We ran HSE06 on r2SCAN+rVV10 geometries on O-doped wurtzite Al0.75Sc0.25N with O on 6.25% of anion sites and charge-compensating vacancies on 2.08% of cation sites ((0001) film at +1% biaxial strain, one quasi-random Al35Sc12N45O3 cell, lowest unconstrained path found for polarization reversal in 48 formula units) (remark: not checked against measurements) and found that its energy barrier to polarisation reversal, ΔE_b is 61.5 meV per formula unit.

When lanthanum-doped wurtzite ZnO (8.33% of the cation sites) with 4.17% compensating cation vacancies (stress-free, one quasi-random Zn42La4O48 cell, lowest unconstrained path found for polarization reversal in 48 formula units) is calculated with DFT (r2SCAN) (remark: not checked against measurements), the energy barrier to polarisation reversal, ΔE_b is 55.2 meV per formula unit.

We ran DFT (r2SCAN) on In-substituted wurtzite GaN (8.33% cation-site substitution) ((0001) film at -3% biaxial strain, one quasi-random Ga44In4N48 cell, uniform polarization reversal through the layered hexagonal structure) (remark: not checked against measurements) and found that its energy barrier to polarisation reversal, ΔE_b is 660.5 meV per formula unit, its energy offset of the reversed-polarization state from the starting state, without dopant migration is 0.0 meV per formula unit and its P_sp (half the switching charge along c) is 143.5 μC cm⁻².

When Hf0.75Zr0.25O2:Gd (Pca2₁, 12.5% cation-site substitution, 3.12% of O sites vacant for charge balance) (stress-free, one quasi-random Hf21Zr7Gd4O62 cell, lowest unconstrained path found for polarization reversal in 32 formula units) is calculated with r2SCAN+rVV10 (remark: not checked against measurements; its saddle is one of uniform reversal), the energy barrier to polarisation reversal, ΔE_b is 37.3 meV per formula unit.

When wurtzite AlN with 6.25% Mg and 2.08% W on the cation sublattice (stress-free, one quasi-random Al44Mg3WN48 cell, uniform polarization reversal through the layered hexagonal structure) is calculated with HSE06 on r2SCAN+rVV10 geometries (remark: not checked against measurements), the energy barrier to polarisation reversal, ΔE_b is 177.4 meV per formula unit.

We ran DFT (LDA) on Fe-substituted wurtzite AlN (4.17% cation-site substitution) (stress-free, one quasi-random Al46Fe2N48 cell, uniform polarization reversal through the layered hexagonal structure) (remark: not checked against measurements) and found that its energy barrier to polarisation reversal, ΔE_b is 189.0 meV per formula unit and its energy offset of the reversed-polarization state from the starting state, without dopant migration is 0.0 meV per formula unit.

We ran DFT (LDA) on wurtzite GaN with Be on 12.5% of the cation sites and Si on 12.5% of the cation sites (stress-free, one quasi-random Ga36Be6Si6N48 cell, uniform polarization reversal through the layered hexagonal structure) (remark: not checked against measurements) and found that its energy barrier to polarisation reversal, ΔE_b is 457.1 meV per formula unit, its energy offset of the reversed-polarization state from the starting state, without dopant migration is 2.0 meV per formula unit and its P_sp (half the switching charge along c) is 142.5 μC cm⁻².

When polar orthorhombic (Pca21) ZrO2 ((101) film at +1% biaxial strain, uniform polarization reversal through the tetragonal structure) is calculated with HSE06 on r2SCAN+rVV10 geometries (remark: not checked against measurements), the energy barrier to polarisation reversal, ΔE_b is 35.7 meV per formula unit.